## intermetallic Pd9CuSn2 (space group P4/mmm)
DFT (r2SCAN) results
calculated electronic band gap Eg with SOC included: 0.00 eV